Computed values

AuCuSn₂ (P6̄m2), neutral point defect Cu_Sn (next to 3 Au and 3 Cu), 32-atom cell, from the pure elements; PBEsol (remark: doubtful: it includes the strain energy of another functional's geometry); E_form 1.4 eV